Simulation summary

Compound; Case; Functional; Remark; net Ir growth per cycle at 100 °C [atoms/nm²]
thermal atomic layer deposition of Ir by exposing Ir(111) to (η⁵-C₅H₅)Ir(C₂H₄)₂, O2 and CH3OH in that order; doses: 10 Pa for 2 s then 100 Pa for 10 s then 100 Pa for 10 s, with 5 s purges; a mean-field microkinetic model on optB88-vdW//rev-vdW-DF2 (worse than guessing on published processes); "this model missed its lab check; the model has no sink for the precursor's carbon, so any that stays limits growth; no growth of Ir, with solid C favoured; that may be false, as this functional puts deposition too far uphill; not yet steady"; 0.00